{"formula": "LiCu3Tc6Te3S8", "sg": "R-3c", "xc": "r2SCAN with the gap of HSE06, with independent particles", "highest principal refractive index n_max (1310 nm)": 3.55}